Simulation summary

At the r2SCAN level, S-on-Si substitution at the tetragonal-MoSi2(110)/3C-SiC(111) coincidence interface, Si-terminated on the SiC side (substituting on the most open Si site, one solute atom per 0.71 nm², matched at 4:9 surface cells, rotated by 0.1°, SiC strained by -2% and -2.3%) (remark: not checked against measurements; an idealized interface, with no sites tried inside the SiC) shows a segregation energy relative to a substitutional site in bulk MoSi2 (negative = favorable segregation) of -1.19 eV.
At the r2SCAN level, InAlP2 (space group P-4m2) with 12.5% of the Al atoms replaced by Mg (1.4×10²¹ cm⁻³) (chemically ordered alloy, periodic neutral impurities, r2SCAN lattice of the undoped host, spin-orbit coupling neglected) (remark: not checked against measurements) shows a ΔEV on doping (host-core aligned) of 0.066 eV, a Bloch spectral weight of the VB edge of 97 %, a Mg-projected weight of the valence-band edge of 0.5 %, an EC(doped) − EC(undoped) with the host cores aligned of 0.084 eV, a CBM spectral weight of 98 % and a Mg character of the CBM of 0.6 %.
At the PBEsol level, the band of the bend of OH bonded to Si (mixed with the Si-O stretch of OH bonded to Si; motion of the slab's own bonds; the 5th highest in wavenumber of 6 such; one mode per cell) at the reacting site before the step Si-O-H* + HfCl4 → Si-O-HfCl3* + HCl (earlier: SiCl4 binds at O-H and loses Cl as HCl, then H2O replaces the grafted group's Cl with OH, releasing HCl (three times)) on α-cristobalite SiO2(101) slab bearing 4.9 single silanols (≡Si-OH) per square nanometer of surface (computational cell 1.6 nm² in area) (remark: not checked against measurements; rough, from few k-points) shows an integrated IR absorption intensity per cell, summed over both in-plane polarisations of 93 km/mol.
According to rev-vdW-DF2, Mo((CH3)3CN)2(N(CH3)2)2 adsorbed on Si-terminated Mo3Si(110) has an adsorption zero-point energy difference, adsorbed minus free state of 0.07 eV and a net Bader charge of the adsorbate of -1.66 e.
According to r2SCAN + T-matrix, a substitutional aluminum impurity at the zinc site in zinc indium gallium oxide ZnInGaO4 (R3m) (modeled as ordered, charge state q = +1) (remark: not checked against measurements; the defect's scattering is probably a little low; a charged defect's resonance can depend on the cell's size; the real, disordered material conducts heat much less well) has a lowest resonance frequency of phonon scattering from scattering phase shifts, sharp and broad resonances alike of 4.4 THz.
According to ωB97M-V//ωB97X-D3(BJ), gaseous NiH(GeH3)Cl2 (remark: spin-contaminated; a species has a lower, rearranged form) has a ground-state spin multiplicity of 1.
At the HSE06 level, a substitutional titanium impurity at the gallium site next to a substitutional carbon impurity at the oxygen site in β-Ga2O3 (C2/m) (charge 0, spin 1/2, on the Ga site with 6 O at a mean 2.00 Å and the O site with 3 Ga at a mean 1.87 Å, about Cs symmetry, nucleus: O with 3 Ga at 1.84 to 1.95 Å, 2.68 Å from the atom with the most spin) (remark: this charge is never the stable one) shows a local p-channel spin population (PAW-sphere projection) of 0.035 electrons.
At the PBEsol on rescaled r2SCAN geometries level, cleavage through a sheet of Ag on Ru sites in the (0001) plane of Ru (P63/mmc) (Γ_Ag = 3.95 nm⁻² (1 per 4 primitive 2D cells), cell charge q = 0, cleaved between atomic planes spaced by 2.13 Å) (remark: not checked against measurements) shows a Griffith work of fracture after relaxation (both fracture surfaces together) of 5.01 J/m^2.
At the HSE06 on r2SCAN geometries level, interstitial O at the threading mixed (a+c) dislocation in aluminum nitride AlN (P63mc) (slip vector 1/3⟨11-23⟩, slip plane (1-100), line sense [0001], minimum-energy core found, single defect in a cell 10.0 Å long along the line) (remark: not checked against measurements) shows a thermodynamically stable defect charge state at the core, midgap Fermi level of 0.00 e, a most stable charge state in the bulk with the Fermi level at mid-gap of 0.00 e, an ε(+1/0) − E_VBM,bulk at the core of 1.64 eV, an ε(0/-2) − E_VBM,bulk at the core of 3.08 eV, a Fermi level above the bulk VBM at which the defect in the bulk changes between charge states +3 and +2 of 0.32 eV and a Fermi level above the bulk VBM at which the defect in the bulk changes between charge states +2 and 0 of 1.78 eV.
At the r2SCAN molecular dynamics level, one impact of a neutral 35 eV Ar atom on clean TiN(100) (0° (normal) incidence, 1.08 Å from N at the surface top and 1.12 Å from Ti 0.2 Å below the top, 0 K, depth below the topmost host atom, negative for positions above it) (remark: one trajectory, not a mean) shows a total kinetic energy of the slab atoms after 1 fs of 0.00 eV, a total kinetic energy of the slab atoms after 6 fs of 0.00 eV, a total kinetic energy of the slab atoms after 11 fs of 0.00 eV, a total kinetic energy of the slab atoms after 16 fs of 0.03 eV, a total kinetic energy of the slab atoms after 21.4 fs of 0.80 eV and a total kinetic energy of the slab atoms after 26.6 fs of 5.31 eV.
According to RPBE//rev-vdW-DF2, the reaction MoO2I2(g) + 2 N2H4(g) → Mo(s) + 2 H2(g) + I2(g) + 2 N2(g) + 2 H2O(g) (remark: this method missed its lab check, putting depositions too far uphill) has a ΔEel for the reaction of 0.09 eV, a ΔrG at 200 °C, pi = 1 bar for every gas of -2.96 eV, a ΔrG at 300 °C, pi = 1 bar for every gas of -3.47 eV and a ΔrG at 400 °C, pi = 1 bar for every gas of -3.99 eV.
At the HSE06 + transition-state theory with a kT/h prefactor level, a Si dangling bond (backed by two Si and one Ge) near the interface of SiO2 on Si0.5Ge0.5(001) strained to Si (0.8 Å into the Si0.5Ge0.5 from interface 2, total charge 0, reaction: Si-H + NH3 → Si-NH2 + H2) (remark: one path at one site in one model; may include a change elsewhere in the stack; not checked against measurements) shows a lg(kf/s⁻¹), ZPE-corrected, at 125 °C of 4.2, a lg(kf/s⁻¹), ZPE-corrected, at 400 °C of 8.0, a log10 of the reverse-reaction rate per second with zero-point vibrational energy correction, 125 °C of 2.3 and a log10 of the reverse-reaction rate per second with zero-point vibrational energy correction, 400 °C of 6.9.
According to LC-ωPBE-D3(BJ)/SMD//B3LYP-D4 with no outer waters, the aqueous conversion of [Sb(H3SiO4)(OH)2] (trigonal pyramidal, singlet, ligand bound by 1 O, protonated at O ×3) to [Sb(H3SiO4)(OH)2(H2O)] (seesaw, singlet, ligand bound by 1 O, protonated at O ×3) (balanced by liquid water; ligand, in any protonation state: silicate) (remark: not checked against measurements) has a standard-state Gibbs free energy change (25 °C) of 12.3 kJ mol⁻¹.
According to G0W0@ωB97X-D3(BJ)//ωB97X-D3(BJ), gaseous Mg(iPr)Cl (name: chloro(isopropyl)magnesium) (remark: not checked against measurements) has an ionization energy of occupied level 2, counted from the highest, degenerate levels grouped of 11.3 eV, an ionization energy of occupied level 3, counted from the highest, degenerate levels grouped of 12.1 eV, an ionization energy of occupied level 4, counted from the highest, degenerate levels grouped of 12.1 eV, an ionization energy of occupied level 5, counted from the highest, degenerate levels grouped of 12.4 eV, an ionization energy of occupied level 6, counted from the highest, degenerate levels grouped of 13.7 eV and an ionization energy of occupied level 7, counted from the highest, degenerate levels grouped of 14.1 eV.
At the r2SCAN level, hydrogen in an interstitial position next to a substitutional aluminum impurity at the yttrium site in bixbyite Y2O3 (q = +1, 6-fold coordinated Y site, host Y–O bond lengths 2.25–2.33 Å) (remark: such values missed their lab check, which had only other elements) shows an initial-state Y 3d core-level binding energy shift relative to the pristine crystal for an atom 4.1 Å from the defect center (higher value of 2 inequivalent site types at that distance) of 0.39 eV.
At the RPBE//rev-vdW-DF2 level, the HBr* → Br* + H* elementary step on the (112) facet of tetragonal MoSi2 (Si termination, 6.5 Br/nm² precoverage) (slab area 1.24 × 10⁻¹⁴ cm² per cell) (remark: the surface itself rearranges; the layer has a lower arrangement that the search missed) shows an ETS − EIS, with the adsorbed reactant as initial state of 1.00 eV.